DFT results

Calculations on HCOOH* dissociation into CHOH* + O* on the Ir(111) surface at an acac coverage of 1.9 nm⁻² (1.61 nm² cell, acac: acetylacetonate) with harmonic transition-state theory on rev-vdW-DF2 (remark: this method missed its lab check on clean surfaces' barriers) yield a log₁₀ of the forward rate constant k_f (s⁻¹) at 200 °C of 2.1, a log₁₀ of the forward rate constant k_f (s⁻¹) at 300 °C of 3.8, a log₁₀ of the forward rate constant k_f (s⁻¹) at 400 °C of 4.9 and a log₁₀(k_−1/s⁻¹), reverse step, per site with θ = 1 for each reacting adsorbate, T = 300 °C of 6.1.